First-principles data

- Sr2MgCdSb2Te (R3m): G0W0@r2SCAN (with r2SCAN's spin-orbit coupling added) computed Eg^dir (G0W0+SOC) 1.47 eV, lowest direct bandgap relative to the fundamental bandgap (one-shot GW with spin-orbit interaction) 0.00 eV
- rhombohedral Ca3SiO5 (R3m), (0001) surface: r²SCAN (remark: may be polar) surface energy 1.29 J m⁻²
- (010) Na3Sr2SbO6 surface (Fddd): r²SCAN E_vac − E_VBM 4.09 eV
- TlAg3F6 (P21/c): r2SCAN+rVV10 electron effective mass m* 0.46 m₀